First-principles data

[optB88-vdW] Cd5SeTe4 (R3m), biaxial ε_∥ = -1.2%, (0001) plane: electron band mass = 0.05 m₀
[GGA-PBE] CuPt-ordered GaAlAs2 (R3m) (remark: without LO-TO splitting): highest phonon wavenumber at q = 0 (without LO–TO splitting) = 348 cm-1
[PBE0@PBE] Mo3S4Te2, sheet, -0.8% uniaxial strain along a shortest lattice vector (remark: doubtful): E_vac − E_VBM = 5.43 eV
[PET-OMat-S (machine-learned potential)] V3BiSb (R-3m), -0.5% biaxial strain in the (0001) plane: V/N = 18.4 Å³/atom
[PET-OMat-S (machine-learned potential)] BiSbO2Te2 (Cmmm): V/N = 24.3 Å³/atom
[GFN1-xTB (tight binding)] TaMo3S8 (P-6m2), under uniaxial strain of +4.5% in the [0001] direction, other dimensions fixed (remark: doubtful: it relaxed to a cell whose proportions differ from the given one's by over 8%): density of states within about 0.4 eV of the Fermi energy = 0.204 states/eV per atom, strain-induced change in total energy = 7.268 meV atom⁻¹, uniaxial stress (tension positive) = 2.540 GPa
[MACE-MPA-0 (machine-learned potential)] AlPO4 (P2_1): formation energy per atom = -2.84 eV atom⁻¹; vs lab value: AlPO4 (phase not stated): formation enthalpy -1733 kJ/mol (298 K)
[GGA-PBE] TaMoC2 (R-3m): theoretical density = 11.53 g/cm³, nearest-neighbor distance averaged over all atoms = 2.213 Å, lattice constant a = 3.135 Å, cell parameter along the c axis = 15.27 Å, average nearest-neighbor distance at the 6-coordinate Mo site = 2.212 Å
[GGA-PBEsol] Co4Cu (Cm), -2% uniaxial deformation along [100]: lattice constant a = 8.898 Å, b lattice parameter = 2.485 Å, cell parameter along the c axis = 9.462 Å, theoretical density = 9.507 g/cm³, nearest-neighbor distance averaged over all atoms = 2.409 Å, shortest Cu–X distance (X in the first shell) = 2.414 Å
[GGA-PBE] Fe3Co2 (C2/m), +2% biaxial strain in the (010) plane: density of states within about 0.2 eV of the Fermi energy = 0.650 states/eV per atom, spin polarization near E_F = -54.65 %, largest local magnetic moment (spin contribution) = 2.642 μB, average in-plane stress (tensile positive) = 5.080 GPa
[DFT-LDA] BaFCl (F-43m), lattice fixed to that of SrFCl (remark: without LO-TO splitting): highest phonon wavenumber at q = 0 (without LO–TO splitting) = 288 cm-1
[r2SCAN meta-GGA] In3As2Sb (Cm): lattice constant a = 22.99 Å, b lattice parameter = 4.439 Å, cell parameter along the c axis = 7.654 Å, theoretical density = 5.549 g/cm³, nearest-neighbor distance averaged over all atoms = 2.674 Å